First-principles data

the gas-phase abstraction Ta(CH3O)5 + Cl → Ta(CH3O)4(HCHO) + HCl; ωB97M-V//ωB97X-D3(BJ) (remark: this method missed its lab check on transition metals' reaction enthalpies); H(products) − H(reactants) at 298 K: -40.5 kJ/mol; Gibbs free energy of the products relative to the reactants at 100 °C and 1 bar: -51.4 kJ/mol; Gibbs free energy of the products relative to the reactants at 200 °C and 1 bar: -54.6 kJ/mol; Gibbs free energy of the products relative to the reactants at 300 °C and 1 bar: -57.9 kJ/mol; Gibbs free energy of the products relative to the reactants at 400 °C and 1 bar: -61.2 kJ/mol
indium gallium zinc oxide [P2/m], nearest-neighbor F_i–Si_Ga pair, no cation disorder, net spin moment per supercell 2 μB in charge state +2 and 1 μB in charge state +1; DD-r2SCAN (remark: the same atoms are lower as another defect; the pair isn't bound at some charges; such values missed their lab check); emission bandwidth at 0 K for electron capture by a center of charge +2: 0.53 eV
uncovered (111) face of copper, band of the symmetric Ru-C stretch of CH bonded to two C and Ru (one mode per cell) at the reacting site after the step RuCp2 → Ru(C5H5)* + C5H5*, in-plane cell area of 0.9 nm²; rev-vdW-DF2 (remark: such values missed their lab check in r2SCAN+rVV10; the product may have lower forms); wave number (harmonic): 372 1/cm
periodic bulk crystal of LaCl3 [P63/m], etch reaction LaCl3(s) + 2 HI(g) → LaClI2(g) + 2 HCl(g); r2SCAN+rVV10; overall reaction energy, normalised to the number of atoms removed: 3.53 eV
TaSi2 [P6222], free-standing 0.87 nm thick (0001) film, 4 atomic layers, 300 K, current along [10-10]; RPBE on rescaled r2SCAN geometries (remark: not checked against measurements); G_ball/W (ΔEF = -0.2 eV): 6.14 G₀/nm; G_ball/W (ΔEF = -0.1 eV): 6.22 G₀/nm; G_ball/W (ΔEF = +0.1 eV): 6.56 G₀/nm; G_ball/W (ΔEF = +0.2 eV): 6.38 G₀/nm
bare (110) face of In0.5Ga0.5As, O atom (bonded to Mo) of intact adsorbed MoO2Cl2, θ = 0.69 nm⁻²; r2SCAN ΔSCF on r2SCAN+rVV10 geometries (remark: its lab check passed, but had no case like this; the alloy is an ordered stand-in; less sure, as electrons probably drifted into a level that the hole pulls down); O 1s binding energy (referenced to the vacuum level of the adsorbate-free surface, calibrated to one measured line): 535.65 eV
F elimination from adsorbed SiClF3 to adsorbed SiClF2 on Si-terminated ZrSi2(021) (lattice axes c < a < b); harmonic transition-state theory on optB88-vdW//rev-vdW-DF2 (remark: the same calculation in rev-vdW-DF2 missed its lab check on barriers; the saddle is mainly another motion than the bond's breaking); log10(kf/s⁻¹) at 200 °C: 8.3; log10(kf/s⁻¹) at 300 °C: 8.9; log10(kf/s⁻¹) at 400 °C: 9.3; log10 of the site-normalized backward rate constant in s⁻¹ at unit coverages, 300 °C: 2.1; log10 of the reactive sticking coefficient at 300 °C: -4.2
sapphire (aluminum(III) oxide), nearest-neighbor Zn_Al–F_O pair, charge -1, spin 1/2, about C1 symmetry, nucleus: Zn with 3 O at 1.93 to 2.24 Å and 1 F at 2.06 Å, part of the defect and with the most spin; r2SCAN on HSE06 geometries (remark: this charge is never the stable one; the isotropic part lacks core polarization); isotropic hyperfine coupling constant of ⁶⁷Zn: 476 MHz; Zn-67 anisotropic HFCC A_dip (A∥ = A_iso + 2A_dip): 7.27 MHz
beta-trisilicon tetranitride, Ag_Si, charge +1, spin 2, about Cs symmetry, nucleus: N with 2 Si at 1.69 to 1.71 Å and 1 Ag at 2.02 Å, 3.35 Å from the atom with the most spin, mean of 2 alike; hybrid DFT (HSE06) (remark: the ground state is unsure); principal component of A(¹⁴N) with the smallest absolute value: -1.07 MHz; ¹⁴N principal hyperfine coupling constant (middle by magnitude): 2.36 MHz; ¹⁴N HFC tensor principal value of greatest magnitude: 17.5 MHz; core-polarization correction to the ¹⁴N Fermi-contact hyperfine coupling: -7.32 MHz
NH2 adsorbed on Ru(0001) precovered with 1.3 hfac per nm², 1.59 nm² cell, hfac: hexafluoroacetylacetonate; rev-vdW-DF2; shortest N-Ru distance (adsorbate N, surface Ru): 2.11 angstrom; max. N-H bond length (adsorbate): 1.03 angstrom
cubic Sc2O3 [Ia-3], N on O's site next to interstitial H, charge 0, atom: N with 1 H at 1.03 Å, 4 Sc at 2.14 to 2.21 Å and 1 O at 2.76 Å, part of the defect; PBEsol ΔSCF on r2SCAN geometries (remark: such values missed their lab check); N 1s core-level binding energy shift relative to substitutional N on the O site in charge state -1: 1.59 eV
amorphous 4:2:3 indium-gallium-zinc oxide, O atom (bonded to 2 In and 2 Ga; 3.08 Å from the defect) at an O vacancy with one H 2.7 Å away (charge -1; as H on metal; the missing O was bonded to 1 In, 1 Ga and 1 Zn; the metals nearest to the vacant site are Zn at 1.8 Å, In at 1.8 Å, In at 2.8 Å, In at 2.9 Å and Ga at 3.1 Å); LAK on r2SCAN geometries (remark: such values missed their lab check; a learned potential made the glass; metals trap two of the electrons, and in HSE06 such forms are almost never as stable as charge +1; the sign means little, as η is near 1); oxygen-17 quadrupolar coupling C_Q: 1.74 MHz
bare Nb(110) facet, reaction TiCl4 → TiCl3* + Cl* (dissociative adsorption), A = 1.23 nm² per surface cell; RPBE//r2SCAN+rVV10 (remark: not checked against measurements; a structure isn't fully relaxed; its electronic state is in doubt); energy of the product relative to the separated reactants: -2.01 eV
amorphous 1:2:1 indium-gallium-zinc oxide, O atom (bonded to 2 Ga and 2 Zn; 2.80 Å from the defect) at an O vacancy holding two H (charge 0; as two H on metals; the missing O was bonded to 2 Ga and 1 Zn; nearest metals Ga at 1.7 Å, Zn at 2.6 Å, Ga at 2.6 Å, Ga at 3.1 Å and Ga at 3.1 Å); DFT (r2SCAN) (remark: not checked against measurements; a learned potential made the glass; includes a lasting rearrangement of the glass; with the core hole its sign may differ); ΔEB(O 1s, initial state) with respect to the pristine-film O average: -0.25 eV; O 1s binding energy shift without final-state effects, relative to the same atom in the absence of the defect: -0.59 eV
aqueous cleavage of the Si-C bond of Si(OH)F2-CH2SiH3 (a cluster model of SiC or SiCO) by OH⁻ with N(CH3)4⁺, associative route in 1 M pre-associated etchant with 3 extra explicit solvent waters; ωB97M-V/C-PCM//B3LYP-D4 (remark: this method missed its lab check); Gibbs free energy of association of the separated reactants into the reactant complex at 25 °C: -37.6 kJ/mol; ΔG_TS1 vs. isolated reactants (Si–O bond making plus 2 H transfers, T = 25 °C): 12.7 kJ/mol; free energy of the adduct intermediate relative to the isolated reactants at 25 °C: -52.4 kJ/mol; G_rel(TS2) at 25 °C (Si–C bond rupture and H transfer, separated reactants = 0): 77.2 kJ/mol; Gibbs free energy change from the separated reactants to the product complex at 25 °C: -141.7 kJ/mol
molybdenum mononitride [Pnma], F_i, most stable site, F next to 3 Mo and 4 N, host N displaced off the lattice sites, F taken from HF with release of H2; RPBE on rescaled r2SCAN geometries (remark: not checked against measurements; the defect's cell may have distorted, which slightly raises its energy); solution energy E_sol excluding zero-point energy: 4.76 eV; solution energy E_sol with r²SCAN ZPE: 4.74 eV
W substituting for Si at the coincidence interface of tetragonal MoSi2(110) with Ti-terminated TiN(111), one impurity atom per 0.71 nm², near-coincidence match of 4:9 surface cells, in-plane rotation 0.1°, misfit accommodated by straining TiN 0.9% and 0.6%; DFT (r2SCAN) (remark: not checked against measurements; an idealized interface, with no sites tried inside the TiN); min E_seg vs. substitutional solute in bulk MoSi2 (E_seg < 0: segregation favored): -1.97 eV
Zn3MgSe4 [P-43m], Ti_Zn, ordered phase of the alloy; hybrid DFT (HSE06) (remark: less sure for a partly filled d or f shell; the host's gap may be too narrow; this method missed its lab check); transition level ε(+2/+1) measured from the VBM: 0.40 eV; transition level ε(+2/+1) measured down from the CBM: 2.24 eV; transition level ε(+1/0) measured from the VBM: 1.59 eV; donor ionization energy (+1/0): 1.05 eV
(CH3)3CNH2 coadsorbed with EtCp on Rh(111) (EtCp preadsorbed at 1.9 nm⁻²), in-plane cell area 1.57 nm²; r2SCAN+rVV10//rev-vdW-DF2 (remark: the same calculation in rev-vdW-DF2 missed its lab check on clean surfaces; the slab's lower magnetic state isn't used; the clean surface's cell may differ in width); change in E_ads with respect to the pristine surface (positive = less strongly bound): 0.39 eV
single-layer MoS2 nanosheet, one impact of a neutral 25 eV F atom, θ = 0°, impact point 0.1 Å from the topmost Mo, trajectory 1.77 Å and 1.80 Å from two uppermost S atoms, T = 0 K, depth measured downward from the host's top atom, negative above it; r2SCAN molecular dynamics (remark: one trajectory, not a mean); projectile depth at 0.6 fs: -2.76 angstrom; projectile depth at 4.5 fs: -2.13 angstrom; projectile depth at 8.4 fs: -1.50 angstrom; projectile depth at 12.4 fs: -0.87 angstrom; projectile depth at 16.6 fs: -0.25 angstrom; projectile depth at 22.2 fs: 0.32 angstrom
substitutional Ti on the Ni site of the Σ9(221)[1-10] symmetric tilt grain boundary in CsCl-type NiAl, 4.06 at/nm² of solute; LAK + Landauer transport (remark: the same calculation in r2SCAN missed its lab check on pure metals' clean boundaries; a lower structure may exist; may not be converged); solute contribution to the specific grain boundary resistance: 0.090 fΩ m²; specific resistance: 1.27 fΩ m²; average electron reflection coefficient: 57.3 %; G/A (Landauer): 0.4522 ×10¹⁵ S/m²
P21/c monoclinic phase of Hf0.25Zr0.75O2 with Si dopants occupying 3.12% of cation sites, stress-free, Zr24Hf7SiO64 SQS supercell, one configuration; DFT (LDA) (remark: not checked against measurements); relative energy with respect to the ferroelectric Pca2_1 phase: -35.1 meV per formula unit
CH2CHC(ads) on Mo5Si3(110) with Si termination; rev-vdW-DF2 (remark: this method missed its lab check); formation energy ΔEf with respect to gaseous CH4 and H2: 2.87 eV
amorphous 4:1:1 indium-gallium-zinc oxide, O atom (bonded to 3 In and 1 Zn; to 2 In and 1 Zn without the defect; 3.60 Å from the defect) at an O vacancy holding two H (charge +2; as one H on metal and a hydroxyl; the missing O was bonded to 4 In; nearest metals In at 2.1 Å, In at 2.3 Å, In at 2.5 Å, In at 2.6 Å and Ga at 3.3 Å); LAK on r2SCAN geometries (remark: such values missed their lab check; a learned potential made the glass); oxygen-17 quadrupolar coupling C_Q: 3.30 MHz
low-cristobalite SiO2 (101) facet terminated by single silanols at 4.9/nm², C atom (in C4H10O2Sb; bonded to 2 H, O and C; C-O 1.43 Å, C-C 1.51 Å) of the adsorbed product of the step O-H* + Sb(OEt)3 → O-Sb(OEt)2* + EtOH, θ = 0.61 nm⁻²; r2SCAN ΔSCF on r2SCAN+rVV10 geometries (remark: not checked against measurements; the product may have lower forms; less sure, as electrons probably drifted into a level that the hole pulls down); core-level C 1s binding-energy shift (relative to C bonded to 2 H, O and C in gaseous Sb(OEt)3): -0.30 eV; final-state (screening) part of the C 1s shift (relative to C bonded to 2 H, O and C in gaseous Sb(OEt)3): -0.54 eV
hydroxylated monoclinic ZrO2(-111), with 4.5 bridging OH per nm², reaction O-Zr(OMe)3* + H2O → O-Zr(OH)(OMe)2* + MeOH (co-reactant's ligand exchange; following O-H* + Zr(OMe)4 → O-Zr(OMe)3* + MeOH; the grafted Zr is bonded to two O of the surface), 1.33 nm² cell; r2SCAN+rVV10; ΔZPE (adsorbed reactants → transition state): -0.11 eV; zero-point energy correction to the transition-state energy relative to the separated reactants: -0.01 eV; zero-point correction to the adsorption energy of the unreacted molecule: 0.10 eV; ZPE correction to the reaction energy from separated reactants to separated products: 0.04 eV
Ir [Fm-3m], cleavage through a sheet of Mn on Ir sites in the (111) plane, 3.91 Mn per nm² or 1 per 4 primitive cells of the plane, neutral cell, cut between atomic planes 2.22 Å apart; RPBE on rescaled r2SCAN geometries (remark: the same calculation in r2SCAN missed its lab check); change in relaxed work of separation per Mn atom (bulk-to-surface segregation energy, negative if embrittling): 0.04 eV; relative change in relaxed W_sep vs. the pure crystal: 0.6 %
diamond-cubic Ge [Fd-3m], Mn on Ge's site, at the measured lattice, charge -1, spin 2, about Cs symmetry, nucleus: Ge with 3 Ge at 2.43 to 2.45 Å and 1 Mn at 2.50 Å, 2.5 Å from the atom with the most spin; DD-PBE0 on HSE06 geometries; spin density integrated over the atom's Voronoi cell: -0.121 electrons
diamond cubic Si [Fd-3m], Se on Si's site next to interstitial H, charge 0, spin 1/2, about C3v symmetry, nucleus: Si with 4 Si at 2.35 to 2.36 Å, 3.86 Å from the atom with the most spin, mean of 3 alike; hybrid DFT (HSE06) (remark: the cell is far too small for this state; the isotropic part lacks core polarization); ²⁹Si isotropic hyperfine coupling constant: -20.7 MHz; ²⁹Si anisotropic HFCC A_aniso (A∥ = A_iso + 2A_aniso): -0.64 MHz
rock-salt CaO with 1 Zn for Ca in 16 formula units, stress-free, space group I4mm; r2SCAN+rVV10 (remark: not checked against measurements; functionals give different space groups); normalized projection of the VBM onto O atoms: 0.98; fraction of Ca character at the bottom of the conduction band: 0.96
the reaction Ru(C6H6)* → Ru(cyclo[CCHCHCHCHCH])* + H* on Ru/Si-terminated CsCl-type RuSi(110) precovered with 14.4 Si per nm², 0.97 nm² cell; harmonic transition-state theory on rev-vdW-DF2 (remark: this method missed its lab check on clean surfaces' barriers; the surface itself rearranges; the barrier may be too low, as DFT didn't follow the whole path); log10(kf/s⁻¹) at 200 °C: -4.3; log10(kf/s⁻¹) at 300 °C: -1.2; log10(kf/s⁻¹) at 400 °C: 1.0; log10 of the site-normalized backward rate constant in s⁻¹ at unit coverages, 300 °C: 1.3
borophosphosilicate glass (BPSG) with 3 B and 2 P atoms per 14 Si atoms (Si28B6P4O75 cell), reaction P=O + HCl → P(Cl)-OH of one molecule with one P=O bond, one typical site, bond length 1.45 Å, first shell of attacked P: O at 1.45, 1.57, 1.57, 1.58 Å, first shell of double-bonded O: 1 P; rev-vdW-DF2 on r2SCAN+rVV10 geometries (remark: the same calculation in r2SCAN+rVV10 missed its lab check on reaction energies; the glass is a bond-switching model); energy of reaction from the separated gas molecule and glass, negative when energetically favored: 0.78 eV